DFT results

Task: estimate the GGA-PBEsol result for a Mg_Sn center in tetragonal rutile SnO2 (net charge: -1, unpaired electrons: 1) (remark: sensitive to a small gap between the defect's levels).
Answer: minimum principal value of the onsite force-constant tensor Φii of the magnesium atom 6.7 eV/Å², on-site IFC of Mg (intermediate axis) 8.4 eV/Å² and on-site spring constant k_max of magnesium in the direction of greatest stiffness 11.3 eV/Å²